Relaxed structures from a DFT study of these cases:
- an N dangling bond (backed by two Si and one Ga) with added F near the interface of Si3N4 on the polar faces of Al0.25Ga0.75N
- an N dangling bond (backed by two Si and one Ga) near the interface of Si3N4 on the polar faces of Al0.25Ga0.75N

They can include metastable forms and reference structures, such as a clean host or a free molecule. Learned potentials proposed many of the starting structures, and made any amorphous part.

A periodic cell (Al20FGa55H20N146Si50, charge +3, net moment 1 μB), relaxed in r2SCAN:
292
Lattice="11.4786 0 0 -0.4415 11.4701 0 -0.3003 -0.2072 23.7841" pbc="T T T"
H 7.245 10.302 0.013
N 10.189 1.2 0.462
N 0.028 6.631 0.54
N 9.166 4.402 0.68
N 6.98 1.976 0.758
N 3.826 2.714 0.824
N 0.74 3.516 0.837
N 6.081 5.021 0.762
N 2.121 8.897 0.824
N 10.553 9.676 0.81
N 4.295 11.077 0.768
N 1.629 0.415 0.917
N 8.285 7.362 0.922
N 5.233 8.041 0.889
N 3.071 5.793 1.049
N 7.455 10.419 0.994
Ga 8.727 2.484 1.247
Ga 10.111 7.867 1.341
Al 9.236 10.962 1.305
Ga 6.531 0.277 1.424
Ga 3.35 0.878 1.434
Al 0.388 1.66 1.351
Ga 5.688 3.175 1.403
Ga 10.932 4.857 1.413
Ga 1.712 7.104 1.406
Al 0.825 10.193 1.404
Ga 2.539 3.997 1.485
Ga 7.835 5.563 1.457
Al 4.833 6.284 1.461
Ga 6.981 8.637 1.548
Ga 3.899 9.336 1.495
N 8.78 2.504 3.243
N 9.218 10.926 3.219
N 0.353 1.745 3.26
N 5.654 3.309 3.349
N 10.954 4.835 3.313
N 10.094 7.832 3.288
N 0.855 10.064 3.307
N 6.519 0.197 3.363
N 3.481 0.947 3.372
N 2.571 4.061 3.399
N 7.81 5.537 3.368
N 4.794 6.313 3.352
N 1.737 7.092 3.358
N 6.934 8.6 3.447
N 3.888 9.312 3.411
Ga 1.677 0.433 3.921
Ga 10.088 1.227 3.935
Ga 6.991 1.999 3.938
Ga 10.538 9.644 3.928
Ga 3.906 2.734 3.994
Ga 0.784 3.502 3.974
Ga 9.186 4.27 3.957
Al 6.078 5.036 3.979
Al 3.032 5.818 3.97
Ga -0.054 6.596 3.998
Ga 8.32 7.333 3.982
Al 5.204 8.077 4.017
Al 2.132 8.858 3.998
Ga 7.447 10.426 3.97
Ga 4.338 11.138 4.035
N 1.689 0.442 5.883
N 10.088 1.211 5.88
N 6.977 1.943 5.899
N 3.888 2.736 5.925
N 0.77 3.529 5.917
N 9.241 4.285 5.898
N 6.091 5.031 5.856
N 2.991 5.83 5.861
N -0.033 6.547 5.936
N 8.327 7.346 5.909
N 5.181 8.108 5.89
N 2.156 8.833 5.891
N 10.53 9.639 5.873
N 7.413 10.439 5.916
N 4.36 11.113 5.98
Al 6.54 0.196 6.531
Ga 0.375 1.712 6.546
Ga 8.754 2.478 6.507
Ga 5.663 3.244 6.538
Ga 2.565 4.032 6.528
Al 10.972 4.788 6.516
Ga 7.863 5.545 6.495
Ga 4.769 6.306 6.535
Al 1.714 7.083 6.503
Ga 10.103 7.864 6.527
Ga 6.969 8.629 6.505
Al 3.886 9.349 6.525
Ga 0.824 10.13 6.549
Ga 9.203 10.901 6.538
Ga 3.445 0.945 6.562
N 6.531 0.194 8.434
N 8.751 2.475 8.446
N 10.98 4.777 8.41
N 7.815 5.537 8.429
N 1.726 7.075 8.388
N 6.938 8.603 8.447
N 3.918 9.308 8.413
N 3.417 0.983 8.524
N 0.41 1.668 8.509
N 5.627 3.265 8.497
N 2.612 3.987 8.481
N 4.816 6.294 8.491
N 10.1 7.895 8.466
N 0.845 10.172 8.521
N 9.206 10.895 8.486
Ga 9.18 4.284 9
Ga -0.044 6.595 9.01
Ga 8.31 7.342 9.01
Al 5.217 8.071 9.033
Ga 10.083 1.212 9.104
Ga 6.977 1.973 9.088
Al 3.895 2.733 9.095
Ga 0.833 3.484 9.084
Al 6.102 5.014 9.054
Ga 3.012 5.791 9.097
Ga 2.151 8.841 9.113
Ga 7.425 10.385 9.076
Ga 4.304 11.113 9.057
Al 1.713 0.435 9.166
Ga 10.555 9.678 9.178
N 9.17 4.277 10.929
N -0.02 6.633 10.939
N 8.345 7.359 10.924
N 5.206 8.058 10.924
N 3.9 2.74 11.009
N 6.129 4.984 10.957
N 7.433 10.381 11.039
N 4.258 11.024 11
N 1.688 0.443 11.106
N 10.067 1.272 11.053
N 7.033 1.954 11.067
N 0.802 3.47 11.056
N 2.956 5.805 11.072
N 2.177 8.781 11.081
N 10.56 9.739 11.197
Ga 10.937 4.85 11.403
Ga 6.467 0.132 11.572
Al 0.345 1.703 11.647
Al 8.782 2.547 11.573
Ga 5.674 3.21 11.615
Ga 7.872 5.599 11.569
Ga 4.783 6.249 11.557
Ga 10.095 7.894 11.59
Ga 6.981 8.572 11.558
Al 3.925 9.245 11.601
Ga 3.484 0.936 11.701
Ga 2.578 4.007 11.721
Al 1.659 7.054 11.678
Ga 9.131 11 11.745
Ga 0.94 10.099 11.852
H 0.244 1.604 13.238
H 3.826 1.134 13.293
N 6.092 -0.059 13.401
N 8.944 2.913 13.391
F 0.557 4.573 13.395
N 10.706 5.312 13.402
N 8.147 5.76 13.49
N 4.981 6.081 13.474
N 9.985 7.867 13.501
N 6.97 8.242 13.453
N 1.395 7.144 13.564
N 4.058 8.67 13.56
N 5.586 3.124 13.739
N 2.989 4.176 13.728
N 9.023 -0.033 13.798
N 1.575 9.812 13.803
H 6.571 3.343 13.932
H 4.274 9.611 13.935
Si 9.136 4.501 13.969
Si 8.402 7.418 14.012
Si -0.22 6.919 14.136
Si 5.478 7.604 14.053
Si 4.629 4.624 14.26
Si 2.39 8.344 14.316
Si 5.595 1.292 14.393
H 0.412 2.648 14.423
H 9.33 10.953 14.352
Si 6.957 11.15 14.465
Si 8.823 1.677 14.564
N 7.234 1.354 15.111
Si 0.899 10.593 15.091
Si 2.101 3.898 15.222
N 1.575 0.783 15.334
N 0.552 3.203 15.278
N 10.678 10.695 15.514
N 9.154 4.31 15.641
N 3.354 2.779 15.722
N 8.46 7.851 15.725
N 4.659 0.475 15.75
N 10.02 1.81 15.808
N 5.685 7.643 15.767
N 6.583 10.168 15.787
N -0.395 6.814 15.88
N 4.743 4.847 15.976
N 2.805 8.047 16.013
Si -0.063 0.88 16.09
Si 3.044 1.167 16.11
Si 10.542 3.43 16.11
H 9.013 5.147 16.19
N 1.941 5.278 16.265
Si 7.029 8.587 16.294
N 1.269 10.024 16.742
Si 9.802 7.615 16.761
Si 4.368 7.945 16.752
Si 5.271 10.874 16.762
H 6.421 2.058 16.909
Si 4.569 3.367 16.863
Si 0.47 5.761 17.005
Si 3.45 5.416 17.062
Si -0.377 10.253 17.129
Si 2.504 9.185 17.436
N 4.242 9.593 17.381
N 11.021 4.258 17.509
N 5.707 2.366 17.578
H 6.811 6.073 17.73
N 2.605 1.37 17.761
N 10.299 8.956 17.79
N -0.123 0.363 17.851
N 6.85 0.134 18.02
N 9.409 6.493 17.992
N 4.051 6.719 17.965
N 7.097 8.783 18.009
H 1.958 0.669 18.102
N 3.492 4.014 18.051
N 0.61 6.756 18.439
H 8.757 2.164 18.49
Si 7.943 6.006 18.665
Si 7.375 10.388 18.723
Si 2.667 2.735 18.786
Si 5.919 1.28 19.008
N 9.637 2.231 18.998
Si 10.063 3.904 18.953
N 8.365 4.456 19.229
Si 10.602 6.503 19.245
N 2.108 8.865 19.182
Si 10.375 0.72 19.265
N 8.984 10.706 19.347
Si 10.111 9.359 19.464
Si 6.517 8.173 19.566
Si 4.293 6.298 19.681
N 4.98 -0.058 19.808
N 1.3 3.042 19.822
Si 1.621 7.284 19.753
N 3.815 2.315 19.967
N 5.441 4.926 20.019
N 10.945 4.993 19.98
N 7.564 6.938 20.112
N 4.922 7.933 20.131
N 6.395 2.485 20.229
N 2.573 5.89 20.153
N 9.893 7.796 20.187
N 6.656 9.788 20.173
N 2.14 0.328 20.348
Si 7.117 4.036 20.304
Si 1.728 10.077 20.425
Si 1.151 4.663 20.49
N -0.036 9.884 20.464
Si 3.774 0.755 20.639
Si 4.892 3.388 20.605
Si 4.788 9.757 20.656
Si 1.126 1.601 20.906
N 10.99 0.941 20.995
H -0.404 10.686 21.001
N 0.598 7.363 21.349
Si 8.686 7.397 21.401
H 0.172 8.29 21.39
N 3.133 9.873 21.527
Si 7.259 10.133 21.779
N 8.36 0.313 22.005
N 7.345 4.327 22.037
N 0.8 4.853 22.215
N 9.531 6.039 22.233
N 8.218 8.789 22.201
N 4.069 0.946 22.319
N 4.49 3.666 22.261
N 5.528 10.158 22.257
H 7.56 0.857 22.355
Si 9.806 1.263 22.376
N 1.667 2.309 22.388
N 10.116 3.052 22.372
H 5.468 6.144 22.399
Si -0.193 6.235 22.518
Si 8.948 4.398 22.701
Si 5.765 4.75 22.795
Si 4.045 10.834 22.81
Si 3.419 2.411 22.888
Si 0.367 3.353 22.898
H 1.901 8.684 23.588
H 10.192 9.446 23.57
H 7.916 7.305 23.697
H 4.979 7.908 23.654

A periodic cell (Al20FGa55H20N146Si50, charge +4), relaxed in r2SCAN:
292
Lattice="11.4786 0 0 -0.4415 11.4701 0 -0.3003 -0.2072 23.7841" pbc="T T T"
H 7.257 10.296 0.013
N 10.194 1.201 0.459
N 0.036 6.634 0.538
N 9.17 4.408 0.677
N 6.983 1.982 0.813
N 3.827 2.716 0.833
N 0.74 3.522 0.837
N 6.08 5.027 0.765
N 2.123 8.899 0.825
N 10.558 9.681 0.804
N 4.295 11.082 0.773
N 8.294 7.366 0.915
N 5.236 8.044 0.897
N 1.635 0.427 0.976
N 3.083 5.8 0.986
N 7.458 10.418 0.995
Ga 8.75 2.502 1.246
Ga 10.124 7.862 1.335
Al 9.24 10.961 1.307
Ga 6.533 0.259 1.432
Al 0.376 1.694 1.361
Ga 5.675 3.201 1.411
Ga 10.941 4.876 1.409
Ga 1.762 7.068 1.389
Al 0.827 10.167 1.409
Ga 3.38 0.898 1.453
Ga 2.558 4.067 1.47
Ga 7.832 5.572 1.453
Al 4.78 6.28 1.454
Ga 6.981 8.628 1.546
Ga 3.898 9.328 1.497
N 8.785 2.507 3.24
N 9.222 10.93 3.219
N 0.357 1.746 3.265
N 10.96 4.839 3.311
N 10.099 7.838 3.285
N 0.859 10.077 3.31
N 6.523 0.202 3.369
N 3.483 0.949 3.385
N 5.658 3.313 3.356
N 2.573 4.056 3.403
N 7.818 5.54 3.366
N 4.811 6.322 3.362
N 1.734 7.107 3.365
N 6.941 8.606 3.447
N 3.893 9.318 3.415
Ga 1.679 0.437 3.936
Ga 10.089 1.227 3.937
Ga 6.995 2.005 3.94
Al 3.038 5.826 3.942
Ga 10.54 9.644 3.926
Ga 3.901 2.747 3.994
Ga 0.795 3.512 3.97
Ga 9.194 4.281 3.952
Al 6.083 5.052 3.976
Ga -0.042 6.604 3.993
Ga 8.328 7.338 3.976
Al 5.211 8.076 4.016
Al 2.137 8.857 3.997
Ga 7.454 10.424 3.969
Ga 4.342 11.135 4.039
N 1.694 0.448 5.895
N 10.094 1.216 5.882
N 6.984 1.948 5.902
N 3.892 2.74 5.931
N 0.775 3.531 5.919
N 9.247 4.287 5.897
N 6.098 5.034 5.859
N 2.995 5.834 5.853
N -0.031 6.55 5.938
N 8.333 7.35 5.907
N 5.186 8.116 5.893
N 2.161 8.842 5.895
N 10.537 9.643 5.874
N 7.42 10.444 5.917
N 4.366 11.12 5.987
Al 6.547 0.201 6.53
Ga 8.761 2.485 6.505
Ga 5.669 3.25 6.535
Ga 2.568 4.043 6.522
Al 10.978 4.793 6.513
Ga 7.869 5.549 6.489
Ga 4.77 6.31 6.524
Al 1.72 7.086 6.492
Ga 10.109 7.865 6.522
Ga 6.974 8.63 6.499
Al 3.891 9.353 6.524
Ga 9.21 10.905 6.533
Ga 3.452 0.952 6.566
Ga 0.38 1.721 6.551
Ga 0.83 10.133 6.551
N 6.537 0.197 8.439
N 8.758 2.479 8.448
N 10.987 4.779 8.413
N 7.822 5.541 8.427
N 1.731 7.08 8.384
N 6.944 8.606 8.445
N 3.923 9.315 8.418
N 3.425 0.989 8.538
N 0.417 1.675 8.52
N 5.63 3.269 8.499
N 2.616 3.991 8.483
N 4.821 6.298 8.486
N 10.105 7.9 8.465
N 0.851 10.179 8.528
N 9.215 10.901 8.486
Ga 9.187 4.29 8.995
Al 6.106 5.02 9.044
Ga -0.038 6.599 9.002
Ga 8.316 7.346 9.002
Al 5.223 8.073 9.024
Ga 4.312 11.116 9.05
Ga 10.09 1.217 9.102
Ga 6.983 1.982 9.079
Al 3.899 2.745 9.1
Ga 0.841 3.492 9.092
Ga 3.017 5.796 9.091
Ga 2.154 8.842 9.106
Ga 7.436 10.385 9.063
Al 1.718 0.441 9.168
Ga 10.56 9.679 9.171
N 9.173 4.283 10.928
N -0.017 6.636 10.937
N 8.35 7.364 10.921
N 5.211 8.062 10.92
N 3.903 2.752 11.027
N 6.134 4.989 10.95
N 7.445 10.38 11.03
N 4.267 11.028 11.014
N 1.704 0.451 11.127
N 10.075 1.276 11.058
N 7.039 1.96 11.063
N 0.808 3.479 11.075
N 2.962 5.812 11.066
N 2.18 8.784 11.081
N 10.567 9.741 11.2
Ga 10.939 4.856 11.4
Ga 6.492 0.138 11.539
Ga 4.786 6.251 11.545
Ga 6.984 8.574 11.55
Al 8.787 2.553 11.565
Ga 5.685 3.222 11.618
Ga 7.873 5.604 11.556
Ga 10.1 7.895 11.58
Al 3.926 9.239 11.595
Ga 3.503 0.952 11.667
Al 0.349 1.712 11.655
Al 1.663 7.053 11.667
Ga 9.14 11.001 11.736
Ga 2.577 4.029 11.764
Ga 0.942 10.098 11.845
H 3.978 1.178 13.338
H 0.244 1.575 13.253
N 6.126 -0.047 13.377
N 8.939 2.917 13.386
N 10.702 5.309 13.404
F 0.516 4.536 13.451
N 8.136 5.768 13.485
N 4.993 6.073 13.466
N 9.983 7.851 13.496
N 6.965 8.253 13.45
N 1.391 7.137 13.56
N 4.056 8.663 13.56
N 5.582 3.132 13.74
N 2.965 4.184 13.732
N 9.021 -0.039 13.799
N 1.566 9.795 13.805
H 6.56 3.351 13.962
Si 9.128 4.506 13.966
Si 8.393 7.425 14.012
Si 5.479 7.598 14.048
H 4.263 9.596 13.954
Si -0.221 6.909 14.144
Si 4.591 4.614 14.24
Si 5.51 1.286 14.337
Si 2.389 8.33 14.311
H 0.403 2.617 14.439
H 9.337 10.957 14.352
Si 8.82 1.672 14.544
Si 6.96 11.132 14.468
N 7.207 1.339 15.068
Si 0.891 10.572 15.098
Si 2.099 3.882 15.212
N 1.6 0.757 15.346
N 0.553 3.138 15.315
N 10.675 10.71 15.508
N 9.15 4.317 15.638
N 4.659 0.451 15.746
N 8.457 7.857 15.719
N 9.992 1.802 15.806
N 3.345 2.767 15.772
N 5.679 7.634 15.764
N 6.565 10.154 15.782
N -0.396 6.813 15.885
N 4.718 4.84 15.966
N 2.801 8.035 16.012
Si -0.06 0.901 16.081
Si 3.065 1.142 16.12
Si 10.523 3.42 16.118
H 9.011 5.149 16.196
N 1.92 5.255 16.281
Si 7.024 8.573 16.302
N 1.254 10.007 16.745
Si 9.795 7.613 16.765
Si 4.364 7.928 16.756
Si 5.27 10.866 16.767
H 6.417 2.045 16.91
Si 4.575 3.369 16.872
Si 0.452 5.756 17.025
Si 3.431 5.411 17.065
Si -0.396 10.261 17.13
N 4.221 9.586 17.367
N 11.005 4.249 17.514
Si 2.484 9.167 17.454
N 5.698 2.344 17.575
H 6.803 6.057 17.714
N -0.116 0.379 17.844
N 2.597 1.345 17.773
N 10.288 8.96 17.783
N 6.844 0.121 18.018
N 9.393 6.479 17.975
N 4.045 6.711 17.964
N 7.077 8.772 18.012
H 1.847 0.714 18.051
N 3.499 4.01 18.06
H 8.721 2.164 18.545
N 0.594 6.757 18.457
Si 7.925 6.01 18.664
Si 7.375 10.371 18.73
Si 2.671 2.729 18.799
Si 5.916 1.273 19.018
N 9.628 2.23 18.999
Si 10.04 3.906 18.953
N 8.354 4.455 19.224
N 2.106 8.852 19.188
Si 10.367 0.717 19.263
Si 10.566 6.535 19.253
N 8.983 10.704 19.337
Si 10.106 9.336 19.482
Si 6.505 8.149 19.579
Si 4.279 6.292 19.686
N 4.986 -0.068 19.808
N 1.311 3.038 19.83
Si 1.606 7.277 19.796
N 3.837 2.294 19.949
N 5.426 4.912 20.01
N 10.944 5.002 19.962
N 2.566 5.869 20.135
N 7.512 6.894 20.12
N 4.898 7.935 20.127
N 6.403 2.485 20.225
N 9.887 7.809 20.185
N 6.65 9.773 20.175
N 2.143 0.331 20.34
Si 7.112 4.053 20.31
N -0.031 9.901 20.45
Si 1.716 10.075 20.424
Si 1.148 4.665 20.487
Si 3.776 0.739 20.643
Si 4.893 3.377 20.611
Si 4.783 9.744 20.662
Si 1.122 1.596 20.908
N 10.986 0.943 20.991
H -0.398 10.704 20.982
N 0.673 7.371 21.396
Si 8.69 7.397 21.359
H 0.165 8.256 21.384
N 3.129 9.889 21.523
Si 7.257 10.121 21.779
N 8.356 0.31 21.993
N 7.337 4.33 22.041
N 0.786 4.835 22.197
N 9.545 6.037 22.213
N 8.207 8.777 22.192
N 4.071 0.949 22.321
H 7.543 0.872 22.273
N 4.493 3.653 22.261
N 5.524 10.158 22.257
Si 9.799 1.267 22.372
N 1.659 2.287 22.4
N 10.105 3.048 22.365
H 5.45 6.144 22.388
Si -0.169 6.243 22.517
Si 8.949 4.411 22.696
Si 5.753 4.759 22.803
Si 4.045 10.833 22.814
Si 3.42 2.414 22.9
Si 0.359 3.351 22.901
H 1.902 8.666 23.588
H 10.197 9.445 23.565
H 7.927 7.312 23.69
H 4.97 7.898 23.661

A periodic cell (Al20FGa55H20N146Si50, charge +2), relaxed in r2SCAN:
292
Lattice="11.4786 0 0 -0.4415 11.4701 0 -0.3003 -0.2072 23.7841" pbc="T T T"
H 7.26 10.306 0.014
N 10.197 1.205 0.463
N 0.04 6.636 0.538
N 9.173 4.413 0.678
N 6.987 1.984 0.782
N 3.83 2.72 0.832
N 0.746 3.526 0.836
N 6.086 5.031 0.767
N 2.126 8.902 0.826
N 10.561 9.683 0.806
N 4.3 11.085 0.772
N 8.299 7.371 0.915
N 5.24 8.046 0.899
N 1.637 0.425 0.956
N 3.092 5.806 0.968
N 7.463 10.423 0.996
Ga 8.741 2.502 1.241
Ga 10.132 7.863 1.33
Al 9.245 10.967 1.303
Ga 6.537 0.277 1.423
Ga 3.372 0.899 1.442
Al 0.39 1.69 1.353
Ga 5.687 3.194 1.401
Ga 10.946 4.876 1.403
Ga 7.834 5.575 1.449
Ga 1.775 7.064 1.379
Al 0.834 10.179 1.404
Ga 2.568 4.082 1.462
Al 4.775 6.278 1.451
Ga 6.984 8.634 1.542
Ga 3.901 9.334 1.491
N 8.788 2.512 3.242
N 9.225 10.934 3.219
N 0.358 1.751 3.262
N 10.962 4.843 3.309
N 10.101 7.841 3.285
N 0.86 10.077 3.309
N 6.525 0.205 3.365
N 3.488 0.953 3.379
N 5.661 3.318 3.352
N 2.575 4.058 3.4
N 7.821 5.545 3.366
N 4.817 6.326 3.364
N 1.736 7.11 3.363
N 6.944 8.61 3.446
N 3.895 9.32 3.413
Ga 1.682 0.442 3.922
Ga 10.093 1.235 3.933
Ga 6.996 2.01 3.931
Ga 9.197 4.283 3.948
Al 3.04 5.828 3.931
Ga 10.544 9.649 3.922
Ga 3.904 2.751 3.987
Ga 0.8 3.515 3.964
Al 6.085 5.053 3.973
Ga -0.038 6.608 3.988
Ga 8.329 7.341 3.973
Al 5.213 8.078 4.012
Al 2.137 8.858 3.992
Ga 7.454 10.431 3.965
Ga 4.344 11.14 4.032
N 2.997 5.838 5.847
N 1.695 0.452 5.886
N 10.094 1.219 5.881
N 6.984 1.951 5.898
N 3.895 2.744 5.925
N 0.774 3.536 5.916
N 9.248 4.292 5.896
N 6.101 5.037 5.856
N -0.03 6.554 5.936
N 8.334 7.354 5.907
N 5.189 8.121 5.89
N 2.163 8.846 5.892
N 10.537 9.647 5.872
N 7.42 10.448 5.915
N 4.367 11.123 5.982
Al 6.546 0.205 6.527
Ga 0.381 1.724 6.545
Ga 8.76 2.488 6.502
Ga 5.669 3.252 6.533
Ga 2.571 4.045 6.515
Al 10.979 4.797 6.512
Ga 7.869 5.552 6.488
Ga 4.771 6.313 6.519
Al 1.722 7.09 6.488
Ga 10.11 7.87 6.521
Ga 6.975 8.636 6.499
Al 3.892 9.358 6.52
Ga 0.831 10.138 6.545
Ga 9.21 10.909 6.533
Ga 3.452 0.956 6.56
N 6.536 0.202 8.433
N 8.756 2.483 8.445
N 10.986 4.784 8.41
N 7.821 5.545 8.426
N 1.731 7.084 8.379
N 6.944 8.611 8.445
N 3.923 9.317 8.412
N 3.422 0.992 8.526
N 0.416 1.679 8.512
N 5.631 3.272 8.496
N 2.617 3.997 8.475
N 4.822 6.302 8.482
N 10.105 7.904 8.464
N 0.85 10.182 8.521
N 9.212 10.904 8.486
Ga 9.186 4.293 8.997
Al 6.106 5.022 9.047
Ga -0.038 6.603 9.002
Ga 8.316 7.35 9.005
Al 5.222 8.078 9.025
Ga 10.089 1.222 9.102
Ga 6.981 1.982 9.084
Al 3.897 2.746 9.097
Ga 0.843 3.495 9.088
Ga 3.017 5.799 9.091
Ga 2.155 8.847 9.106
Ga 7.431 10.393 9.072
Ga 4.309 11.122 9.055
Al 1.719 0.444 9.165
Ga 10.56 9.685 9.175
N 9.173 4.285 10.927
N -0.017 6.641 10.935
N 8.349 7.366 10.921
N 5.21 8.067 10.918
N 3.899 2.755 11.012
N 6.133 4.991 10.95
N 7.438 10.388 11.037
N 4.262 11.033 11.002
N 1.695 0.452 11.108
N 10.072 1.281 11.054
N 7.037 1.961 11.066
N 0.809 3.481 11.063
N 2.96 5.819 11.06
N 2.18 8.79 11.078
N 10.564 9.746 11.198
Ga 10.941 4.858 11.401
Ga 6.472 0.14 11.568
Al 0.351 1.714 11.647
Al 8.785 2.556 11.572
Ga 5.675 3.218 11.616
Ga 7.873 5.606 11.566
Ga 4.784 6.255 11.552
Ga 10.099 7.9 11.588
Ga 6.984 8.579 11.554
Al 3.928 9.251 11.596
Ga 3.491 0.953 11.698
Al 1.663 7.06 11.672
Ga 9.136 11.008 11.744
Ga 2.582 4.032 11.766
Ga 0.944 10.108 11.851
H 0.249 1.585 13.238
H 3.848 1.141 13.299
N 6.1 -0.05 13.4
N 8.944 2.921 13.389
F 0.532 4.569 13.41
N 10.699 5.322 13.399
N 6.97 8.252 13.447
N 8.142 5.768 13.489
N 4.999 6.078 13.465
N 9.984 7.87 13.498
N 1.389 7.154 13.558
N 4.059 8.669 13.555
N 5.583 3.124 13.737
N 2.972 4.193 13.715
N 9.025 -0.029 13.798
N 1.576 9.813 13.806
H 6.562 3.353 13.946
H 4.275 9.607 13.937
Si 9.135 4.51 13.97
Si 8.399 7.427 14.013
Si 5.481 7.601 14.048
Si -0.222 6.923 14.143
Si 4.588 4.619 14.237
Si 2.392 8.343 14.313
Si 5.586 1.3 14.39
H 0.423 2.633 14.427
H 9.334 10.959 14.353
Si 6.96 11.152 14.469
Si 8.828 1.683 14.561
N 7.235 1.357 15.107
Si 0.901 10.585 15.102
Si 2.121 3.895 15.196
N 0.569 3.185 15.282
N 1.59 0.772 15.351
N 10.681 10.698 15.514
N 9.165 4.314 15.638
N 8.46 7.86 15.719
N 4.667 0.469 15.756
N 10.024 1.81 15.801
N 3.356 2.771 15.766
N 5.684 7.644 15.761
N 6.58 10.166 15.786
N -0.392 6.818 15.882
N 4.727 4.843 15.962
N 2.807 8.046 16.008
Si -0.058 0.882 16.095
Si 3.06 1.159 16.125
Si 10.554 3.429 16.106
H 9.025 5.141 16.205
N 1.935 5.268 16.272
Si 7.029 8.583 16.302
N 1.264 10.01 16.747
Si 9.796 7.614 16.766
Si 4.369 7.938 16.753
Si 5.276 10.871 16.773
H 6.43 2.055 16.913
Si 4.577 3.369 16.869
Si 0.468 5.762 17.022
Si 3.441 5.413 17.062
Si -0.385 10.248 17.136
N 4.233 9.59 17.375
N 11.023 4.252 17.508
Si 2.495 9.172 17.455
N 5.713 2.36 17.58
H 6.807 6.057 17.708
N -0.118 0.367 17.849
N 2.606 1.352 17.779
N 10.29 8.956 17.787
N 6.853 0.125 18.025
N 9.393 6.472 17.965
N 4.053 6.715 17.96
N 7.082 8.774 18.012
H 1.91 0.684 18.094
N 3.503 4.013 18.059
H 8.738 2.164 18.52
N 0.598 6.763 18.454
Si 7.926 6.011 18.662
Si 7.379 10.372 18.733
Si 2.671 2.735 18.797
Si 10.049 3.91 18.945
Si 5.926 1.279 19.017
N 9.637 2.23 18.992
N 8.355 4.453 19.218
Si 10.566 6.536 19.246
N 2.109 8.858 19.19
Si 10.37 0.714 19.265
N 8.985 10.701 19.347
Si 10.111 9.329 19.49
Si 6.505 8.146 19.58
Si 4.278 6.298 19.684
N 4.987 -0.054 19.81
N 1.303 3.043 19.822
Si 1.605 7.282 19.798
N 3.822 2.309 19.967
N 5.424 4.917 20.012
N 10.937 5.005 19.959
N 2.566 5.873 20.13
N 7.504 6.885 20.117
N 4.897 7.94 20.128
N 6.401 2.491 20.229
N 9.894 7.804 20.182
N 6.65 9.772 20.175
N 2.145 0.336 20.346
Si 7.112 4.058 20.306
Si 1.719 10.08 20.427
Si 1.138 4.669 20.481
N -0.026 9.904 20.453
Si 3.777 0.749 20.647
Si 4.894 3.383 20.613
Si 4.785 9.752 20.66
Si 1.125 1.604 20.907
N 10.989 0.948 20.992
H -0.39 10.713 20.976
Si 8.693 7.397 21.344
N 0.692 7.379 21.409
H 0.169 8.255 21.383
N 3.135 9.895 21.524
Si 7.261 10.119 21.777
N 8.362 0.306 22.004
N 7.343 4.334 22.04
N 0.785 4.84 22.194
N 9.546 6.043 22.217
N 8.208 8.772 22.188
H 7.558 0.853 22.336
N 4.072 0.954 22.324
N 4.5 3.66 22.265
N 5.529 10.162 22.259
Si 9.804 1.269 22.37
N 1.664 2.299 22.395
N 10.108 3.051 22.37
H 5.461 6.148 22.392
Si -0.165 6.249 22.51
Si 8.954 4.415 22.693
Si 5.76 4.761 22.803
Si 4.049 10.84 22.811
Si 3.422 2.421 22.898
Si 0.366 3.358 22.898
H 1.903 8.67 23.589
H 10.201 9.449 23.566
H 7.935 7.318 23.689
H 4.973 7.898 23.663
